At the DFT (r2SCAN) level, SrMn2Ge [I4/mmm] shows a ρ_calc of 5.11 g/cc, a signed distance to the hull of all other phases (positive above) of 39 meV per atom, an energy of cohesion of 3.42 eV atom⁻¹ and a density of states at the Fermi level of 0.38 per eV per atom. According to r2SCAN+rVV10, Bi2SiSe5 [P-1] has a ρ_calc of 6.17 g/cc, a signed distance to the hull of all other phases (positive above) of 92 meV per atom and an energy of cohesion of 3.30 eV atom⁻¹.